Computed values

r2SCAN predicts that TaSi<sub>2</sub> in contact with Ge(100) has an energy per unit interface area of 1.58 J m⁻².
r2SCAN predicts that MoRh<sub>3</sub> in contact with 3C-SiC(110) has an energy per unit interface area of 1.87 J m⁻².
r2SCAN gives YB12 on 6H-SiC(0001) an energy per unit interface area of 1.54 J m⁻².
r2SCAN predicts that MgGa2 on β-Ga2O3(-201) has an energy per unit interface area of -0.88 J m⁻².
r2SCAN predicts that La in contact with F-terminated diamond(100) has an energy per unit interface area of -3.47 J m⁻².
r2SCAN gives SnP3 on Ge(001) an energy per unit interface area of 0.61 J m⁻².
r2SCAN predicts that ReSi in contact with Si(111), with La segregation has an energy per unit interface area of 0.38 J m⁻².
r2SCAN predicts that Ca5Si3 on Si(110), with segregated Sr has an energy per unit interface area of 0.18 J m⁻².
r2SCAN gives Ti<sub>3</sub>Pd<sub>5</sub> in contact with GaAs(100) an energy per unit interface area of 0.47 J m⁻².
r2SCAN predicts that Zr<sub>3</sub>In in contact with Si(100) has an energy per unit interface area of -0.33 J m⁻².
r2SCAN gives MoPt<sub>2</sub>Si<sub>3</sub> in contact with Ge(111) an energy per unit interface area of 0.62 J m⁻².
r2SCAN predicts that Nb3Se4 on SiGe(110) has an energy per unit interface area of 1.02 J m⁻².
r2SCAN gives ScSb on AlGaN2(0001) an energy per unit interface area of -0.27 J m⁻².
r2SCAN predicts that HfRh in contact with InP(110) has an energy per unit interface area of 0.17 J m⁻².
r2SCAN gives ZrZn in contact with ZnO(000-1) an energy per unit interface area of -2.11 J m⁻².
r2SCAN gives VPt in contact with ZnO(000-1) an energy per unit interface area of -0.56 J m⁻².
r2SCAN predicts that Pd<sub>2</sub>Si in contact with Cd<sub>2</sub>SeTe(001) has an energy per unit interface area of 1.03 J m⁻².
r2SCAN predicts that Sc<sub>5</sub>Si<sub>3</sub> in contact with AlGaAs<sub>2</sub>(001) has an energy per unit interface area of -0.46 J m⁻².
r2SCAN predicts that Au<sub>3</sub>Cu in contact with AlGaN<sub>2</sub>(10-10) has an energy per unit interface area of 1.68 J m⁻².
r2SCAN predicts that Pt in contact with Cd<sub>2</sub>SeTe(001) has an energy per unit interface area of 0.45 J m⁻².
r2SCAN predicts that Pt<sub>2</sub>Ge in contact with GaP(100) has an energy per unit interface area of 0.50 J m⁻².
r2SCAN predicts that Ti<sub>3</sub>Au in contact with F-terminated diamond(100) has an energy per unit interface area of -2.17 J m⁻².
r2SCAN gives Re3B on 4H-SiC(0001) an energy per unit interface area of 2.66 J m⁻².
r2SCAN gives VZn<sub>3</sub> in contact with SiGe(100) an energy per unit interface area of 0.98 J m⁻².